Computed values

crystal, space group, functional, result
monoclinic U3Pt4Ga2, "C2/m, No. 12", r2SCAN, states at the Fermi level per eV per atom of its element (U 6d) 0.41; states at the Fermi level per eV per atom of its element (U 5f) 1.05; states at the Fermi level per eV per atom of its element (Pt 5d) 0.13; states at the Fermi level per eV per atom of its element (Ga 4s) 0.019; states at the Fermi level per eV per atom of its element (Ga 4p) 0.29
monoclinic Ba5Al, "C2/m, No. 12", r2SCAN, formation energy -0.06 eV/atom
orthorhombic YMgInAl, "Pmmm, No. 47", r2SCAN, "electrons per atom (filled shells, Al 3p) 2.4; band centre from the Fermi level (filled shells, Al 3p) -2.34 eV"
RbHfSe3, C2/m, HSE06, computed band gap 0.78 eV
monoclinic Hf4Zn2In5, "P2/m, No. 10", r2SCAN, bulk modulus 103 GPa
AcCu2GaS4, I222, r2SCAN, distance to the next valence band 1.75 eV
rhombohedral CoNi, "R-3m, No. 166", r2SCAN, colour CIELAB (L*) 84; colour CIELAB (a*) 1; colour CIELAB (b*) 0.00; colour CIELAB (C*) 1
tetragonal Hf5Ru4Cu, "P4/mmm, No. 123", r2SCAN, absorption of a small sphere in water (400 to 700 nm) 12 μm²/μm³; absorption of a small sphere in water (700 to 1350 nm) 4.8 μm²/μm³